First-principles data

PBEsol ΔSCF on r2SCAN+rVV10 geometries predicts that a C atom (bonded to H, 2 C and Ru; one of 7 alike) of intact adsorbed Ru(EtCp)2 on Ir(111) with one fcc-bound O atom per four top-layer Ir atoms (2×2 periodicity) (coverage 0.98 per nm²) (remark: not checked against measurements; partly dissociated, with a bond stretched by over 18%; the hole is probably overscreened in this small cell) has a C 1s chemical shift ΔEb against C with H, 2 C and Ru neighbours (the heavy ones at 1.43, 1.43 and 2.18 Å) in Ru(EtCp)2 vapour, corrected by adding the work function of the adsorbate-free substrate of 0.82 eV.

PBEsol ΔSCF on r2SCAN+rVV10 geometries gives an I atom (bonded to Zr; accepting 2 H bonds from O; one of 4 alike) of intact adsorbed ZrI4 on hydroxylated α-Al2O3(0001), with 15.3 bridging OH per nm² (coverage 0.73 per nm²) (remark: its lab check passed, but had no case like this) a BE(I 3d5/2) relative to E_vac of the surface prior to adsorption (single-line experimental calibration) of 622.98 eV.

ωB97M-V/SMD//B3LYP-D4 predicts that the Si–C cleavage reaction of SiF₃-CH₂SiH₃ (a cluster modeling SiC or SiCO) with HF in water (3 further explicit waters, etchant at 1 mol/L, associative path) (remark: this method missed its lab check) has a Gibbs free energy of activation ΔG‡ at 25 °C for the greatest climb from the reactants or any previously reached minimum of 141.4 kJ/mol, a log10 of the pseudo-first-order Eyring rate constant per bond in s⁻¹ at 25 °C and 1 mol/L etchant of -12.0 and a log_10 of the per-bond second-order Eyring rate constant (M⁻¹ s⁻¹) at 25 °C in the dilute limit of -12.0.

transition-state theory on optB88-vdW//r2SCAN+rVV10 gives the reaction [C2F3O2]* + MoCl5 → Cl* + [C2F3O2]MoCl4 at a full inhibitor layer of CF3COOH (bound by CF3COOH + NH2* → C2O2F3* + NH3; 3.4 per nm²) on a-Si₃N₄ slab terminated by NH₂ (4.3 nm⁻²) and NH (4.3 nm⁻²) (1.16 nm² cell, gas at 10 Pa) (remark: not checked against measurements; its edge-sharing tetrahedra may be unusually reactive; one patch of a glass that a learned potential made; the slab has a lower form; with estimated vibrations) a log10(net TOF / s⁻¹) at 250 °C, without competing reactions of -13.7, a log10(net TOF / s⁻¹) at 400 °C, without competing reactions of -11.1 and a log10(net TOF / s⁻¹) at 550 °C, without competing reactions of -9.4.

HSE gives an interstitial N2 molecule in amorphous In2O3 (Fermi level at the conduction band minimum, against N2 gas) (remark: a learned potential made the glass; not checked against measurements; without dispersion) a s.d. of the q = 0 defect formation energy (DFE) among sites next to voids of 0.26 eV.

LAK on r2SCAN geometries gives a Zn atom (bonded to 4 O; 3.87 Å from the defect) at interstitial H (charge -1; as a hydroxyl; nearest metals Zn at 2.4 Å, Zn at 2.4 Å, Zn at 2.4 Å, Ga at 2.9 Å and Zn at 2.9 Å) in amorphous ternary oxide containing gallium and zinc in a mole ratio of 1 to 5 (remark: such values missed their lab check; a learned potential made the glass; metals trap two of the electrons, and in HSE06 such forms are almost never as stable as charge +1) a ⁶⁷Zn C_Q of 40.0 MHz.

rev-vdW-DF2 with spin-orbit coupling gives an R-type H-MoTe₂ homobilayer with AbA BcB registry (under a vertical pressure of 2 GPa, sites lettered from the bottom, anions in capitals) (remark: not checked against measurements) a valence-band maximum (VBM) at Γ vs. vacuum above the slab of -4.858 eV, a VBM weight on layer 1 from the bottom of 47 %, a VBM weight on layer 2 from the bottom of 53 %, a CB edge position (0.60 of the way from the zone centre to K) vs. top vacuum level of -4.079 eV, a CBM weight on layer 1 from the bottom of 64 % and a CBM weight on layer 2 from the bottom of 36 %.

ωB97M-V//ωB97X-D3(BJ) gives BiBr₂⁻ formation by gas-phase elimination of atomic Br from BiBr₃⁻ (remark: not checked against measurements) a D(0 K) of 2.42 eV.

transition-state theory on HSE06-D3(BJ)//r2SCAN+rVV10 predicts that the reaction MoO2Cl2 → MoO2Cl* + Cl* at a full inhibitor layer of aniline (bound by aniline + OH* → C6H6N* + H2O; 4.2 per nm²) on a-HfO₂ slab with 6.7 surface OH per nm² (1.19 nm² cell, gas at 10 Pa) (remark: not checked against measurements; an unconfirmed saddle; one patch of a glass that a learned potential made; with estimated vibrations) has a lg(k/s⁻¹) for the reaction starting from the adsorbed state, 400 °C of 2.0.

r²SCAN gives the Σ5 (310)[001] symmetric tilt GB in CsCl-type NiAl with Ta on Al sites (1.29 solute atoms per nm²) (remark: not checked against measurements) a segregation energy at the most favorable site relative to the corresponding bulk NiAl site, negative if segregating of -0.52 eV.

LAK on r2SCAN geometries predicts that a Ga atom (neighbours O at 1.82, 1.86, 1.92 and 1.93 Å; nearest metal Ga at 2.93 Å; 1.76 Å from the defect) at an O vacancy (charge +1; the missing O was bonded to 3 Ga; nearest metals Ga at 1.8 Å, Ga at 2.0 Å, Ga at 2.5 Å, In at 3.4 Å and Ga at 3.9 Å) in amorphous ternary oxide containing indium and gallium in a mole ratio of 1 to 1 (remark: a learned potential made the glass; it may ionize in a larger cell; this form is never the stable one in HSE06) has a spin-up minus spin-down s-electron count in the atomic PAW sphere of 0.003 electrons, a np↑ − np↓ within the atomic PAW sphere of 0.002 electrons and a local d spin magnetization in the PAW sphere of 0.004 electrons.

r2SCAN ΔSCF on r2SCAN+rVV10 geometries predicts that a surface N atom (bonded to 5 Ti, and to Mo of the adsorbate; 0.1 Å above the adsorbate-free surface's top heavy atom) beside intact adsorbed MoCl5 on clean TiN(100) (coverage 0.86 per nm²) (remark: its lab check passed, but had no case like this; may be in another magnetic state) has a N 1s initial-state shift vs. the substrate line of 0.37 eV.

HSE06 on r2SCAN geometries gives InAs (space group F-43m) doped with C to 1.1×10²¹ cm⁻³ (6.25% substitution of As) (periodic array of neutral dopants, at the undoped r2SCAN+rVV10 lattice, no spin-orbit coupling) (remark: not checked against measurements) a hole Fermi energy (Ev − EF) with the acceptors replaced by host atoms and their holes compensated by jellium of 0.299 eV.

rev-vdW-DF2 predicts that the reaction NHN* → NH* + N* on Mo(111) (remark: not checked against measurements) has a reaction energy with each species adsorbed separately of -1.97 eV.

scalar-relativistic MP2 predicts that an isolated neutral Ni–Xe atom pair (lowest electronic state found, head-on collision, by centre-of-mass energy) (remark: not checked against measurements; far from CCSD(T), as second order isn't enough) has a turning-point distance for a collision energy of 1 eV of 1.804 Å, a turning-point distance for a collision energy of 3 eV of 1.718 Å and a turning-point distance for a collision energy of 10 eV of 1.555 Å.

r2SCAN+rVV10//rev-vdW-DF2 gives CHCHC adsorbed on C-precovered Rh(111) with 4.0 C atoms per nm² (1.01 nm² cell) (remark: the same calculation in rev-vdW-DF2 missed its lab check on clean surfaces; the layer rearranges into a higher form than its reference, and a lower one may exist; the slab's lower magnetic state isn't used) an E_form using CH₄ gas and H₂ gas as references of 4.01 eV and a weakening of adsorption relative to the clean surface (positive if weaker) of 0.68 eV.